Computed values

Formula & Space group & System & Method & Remark & Result & experiment \\
\hline
β-Ti$_{3}$Au & Pm-3n, #223 & - & rVV10 & doubtful: the average over energy may be far from the value at the Fermi level itself, and can even change the other way & average DOS within approximately ±0.2 eV of the Fermi level 1.055 states/eV per atom & - \\
bcc Fe & Im-3m & - & MACE-MPA-0 (machine-learned potential) & - & B$_{0}$ 204 GPa & bulk modulus = 168.3 GPa (300 K) \\
cesium gold fluoride (CsAuF$_{2}$) & R-3m, #166 & at the lattice parameters of CsAgF$_{2}$ & PBE+D3(BJ) & doubtful & hole conductivity effective mass (directional harmonic mean) 2.273 m_0 & - \\
CoSn2 & I4/mcm & +3% biaxial strain in the (001) plane & revPBE & - & average DOS within approximately ±0.2 eV of the Fermi level 0.499 states/eV per atom & - \\
indium nickel fluoride (In$_{2}$NiF$_{4}$) & I4/mmm, #139 & - & r2SCAN & not the ground state & crystal density 5.221 g cm⁻³; mean nearest-neighbour (NN) spacing 2.228 angstrom; cell parameter a 4.002 angstrom; lattice parameter c 14.47 angstrom; avg. NN distance at the Ni site (6 neighbors) 1.992 angstrom & - \\
HfTeF$_{2}$ & P4/mmm, #123 & - & PBEsol & - & volume per atom 23 Å^3/atom & - \\
HfTi$_{3}$Si$_{2}$Ge$_{2}$ & Pm, #6 & - & PW91 & - & volume per atom 16 Å^3/atom & - \\
Mg$_{4}$Hf$_{2}$SnSiN$_{8}$ & P1, #1 & - & mBJ & - & electron effective mass 0.46 m_0 & - \\
lead bismuth telluride (Pb$_{2}$Bi$_{2}$Te$_{5}$) & P-3m1, #164 & - & LDA & - & volume per atom 33 Å^3/atom & - \\
Be-Cu-Al compound Be$_{4}$CuAl & F-43m, #216 & under biaxial strain of -1.5% in the (110) plane & CHGNet 0.3.0 (machine-learned potential) & - & energy relative to the unstrained structure 2.438 meV per atom; average in-plane normal stress (+ tensile, − compressive) -2.625 GPa & - \\
CaBe2Ge2-type LaIr$_{2}$Si$_{2}$ & - & +2% axial strain along [001] at fixed cross-section & PBE & - & energy relative to the unstrained structure 5.028 meV per atom; axial stress under uniaxial loading (tensile positive) 4.604 GPa & - \\
ordered AlP$_{0.2}$As$_{0.8}$ & R3m, #160 & - & r2SCAN & - & hole conductivity effective mass (directional harmonic mean) 0.294 m_0 & - \\